reaction Mo((CH3)3CN)N* → MoN* + (CH3)3CN* on Mo/N-terminated β-Mo2N(001) by rev-vdW-DF2 => Mo-N distance in the transition state (breaking bond) 2.56 Å, magnitude of the transition state's imaginary frequency (rigid slab) 62 cm-1, net Bader charge on the adsorbate in the transition state -1.21 e, zero-point correction to the forward barrier -0.03 eV
surface decomposition of Mo(CH₃NCH₂)* to Mo* + CH₃NCH₂* over Mo(110) by rev-vdW-DF2 => Mo-N distance in the transition state (breaking bond) 2.54 Å, magnitude of the transition state's imaginary frequency (rigid slab) 189 cm-1, net Bader charge on the adsorbate in the transition state -0.73 e, zero-point correction to the forward barrier -0.01 eV